First-principles data

[PBEsol] Sc2Ga2Al3N7 [Cm], -3.6% biaxial strain in the (001) plane, other dimensions held: E(ε) − E(0) = 48.73 meV atom⁻¹, avg. in-plane stress (+ = tension) = -24.54 GPa
[PET-OMat-S (machine-learned potential)] ordered WTe0.75S1.25, ultrathin sheet, in-plane strain: +1.5%, biaxial: E(ε) − E(0) = 5.306 meV atom⁻¹, average in-plane stress (tensile positive) = 1.647 N/m
[PET-MAD-S 1.6 (machine-learned potential)] zinc-blende AlP [F-43m], +2.4% biaxial strain in the (110) plane, other dimensions held: E(ε) − E(0) = 13.69 meV atom⁻¹, avg. in-plane stress (+ = tension) = 4.269 GPa
[MACE-MPA-0 (machine-learned potential)] indium gallium aluminum antimonide InGa3AlSb5 [Imm2, orthorhombic], ε_biax = +1.2% in the (001) plane: E(ε) − E(0) = 1.704 meV atom⁻¹, avg. in-plane stress (+ = tension) = 0.728 GPa
[PBE+D3(BJ)] hafnium platinum selenide HfPtSe4 [P2/m, monoclinic], ε_biax = -1.2% in the (100) plane: E(ε) − E(0) = 2.425 meV atom⁻¹, avg. in-plane stress (+ = tension) = -1.315 GPa
[PET-MAD-S 1.6 (machine-learned potential)] In7GaP4As4 [Pmm2, orthorhombic], ε_biax = -0.8% in the (001) plane: E(ε) − E(0) = 0.846 meV atom⁻¹, avg. in-plane stress (+ = tension) = -0.649 GPa
[PET-OMat-S (machine-learned potential)] Nb3V2N5 [I4/mmm], -0.5% biaxial strain in the (001) plane: E(ε) − E(0) = 1.044 meV atom⁻¹, avg. in-plane stress (+ = tension) = -3.309 GPa
[MACE-MPA-0 (machine-learned potential)] CoPtPdMn intermetallic [Pmmm, orthorhombic], uniaxially strained by -2.4% along [010], zero transverse strain: E(ε) − E(0) = 6.578 meV atom⁻¹, uniaxial stress σ (positive in tension) = -6.321 GPa
[LDA] zinc titanium tungsten oxide ZnTiWO6 [Cm, monoclinic], uniaxially strained by +2% along [100], zero transverse strain: E(ε) − E(0) = 2.675 meV atom⁻¹, uniaxial stress σ (positive in tension) = 4.142 GPa
[PBEsol] ordered Sc2Se1.5Te1.5 [C2, monoclinic], shear strain of +2.4% between the [010] and [001] directions: E(ε) − E(0) = 1.211 meV atom⁻¹, shear stress τ = 0.641 GPa
[rev-vdW-DF2] AlPS4 [P-42c], +1% biaxial strain in the (001) plane: E(ε) − E(0) = 0.896 meV atom⁻¹, avg. in-plane stress (+ = tension) = 0.593 GPa
[PET-MAD-S 1.6 (machine-learned potential)] scandium niobium silicide ScNbSi2 [Pmn2_1, orthorhombic], +2.4% biaxial strain parallel to (010), zero out-of-plane strain: E(ε) − E(0) = 18.35 meV atom⁻¹, avg. in-plane stress (+ = tension) = 7.042 GPa